Computed values

r2SCAN+rVV10 gives the (001) surface plane of tantalum sulfide Ta₅S₂ (#139) a workfunction of 3.97 eV.
r²SCAN gives the (10-12) surface plane of calcium zinc silicide CaZnSi (#194) a workfunction of 3.80 eV.